Calculated properties

r2SCAN run on ordered TiSb0.5P0.5 [P6_3/mmc, no. 194] finished: reflectivity for light of wavelength 450 nm = 49 %, reflectivity for light of wavelength 550 nm = 42 %, reflectivity for light of wavelength 633 nm = 46 %, reflectivity for light of wavelength 650 nm = 47 %
r2SCAN+rVV10 run on Ba3Pd2Bi4 [C2/m, no. 12] finished: reflectivity for light of wavelength 450 nm = 42 %, reflectivity for light of wavelength 550 nm = 44 %, reflectivity for light of wavelength 633 nm = 44 %, reflectivity for light of wavelength 650 nm = 45 %
r2SCAN run on Y6Ga2S3 [C2/m] finished: reflectivity for light of wavelength 450 nm = 36 %, reflectivity for light of wavelength 550 nm = 41 %, reflectivity for light of wavelength 633 nm = 45 %, reflectivity for light of wavelength 650 nm = 45 %
r2SCAN run on Ca2In7Sn2 [C2/m, no. 12] finished: reflectivity for light of wavelength 450 nm = 76 %, reflectivity for light of wavelength 550 nm = 78 %, reflectivity for light of wavelength 633 nm = 78 %, reflectivity for light of wavelength 650 nm = 79 %
r2SCAN run on Mg3IrPt2In3 [P-62m, no. 189] finished: reflectivity for light of wavelength 450 nm = 52 %, reflectivity for light of wavelength 550 nm = 60 %, reflectivity for light of wavelength 633 nm = 69 %, reflectivity for light of wavelength 650 nm = 70 %
r2SCAN run on Mg4Sn5 [I4/mmm, no. 139] finished: reflectivity for light of wavelength 450 nm = 83 %, reflectivity for light of wavelength 550 nm = 80 %, reflectivity for light of wavelength 633 nm = 79 %, reflectivity for light of wavelength 650 nm = 80 %
r2SCAN run on MgZr2Ga [P4/mmm, no. 123] finished: reflectivity for light of wavelength 450 nm = 50 %, reflectivity for light of wavelength 550 nm = 49 %, reflectivity for light of wavelength 633 nm = 51 %, reflectivity for light of wavelength 650 nm = 51 %
r2SCAN run on La8Ir4Au [R-3m] finished: reflectivity for light of wavelength 450 nm = 35 %, reflectivity for light of wavelength 550 nm = 37 %, reflectivity for light of wavelength 633 nm = 52 %, reflectivity for light of wavelength 650 nm = 53 %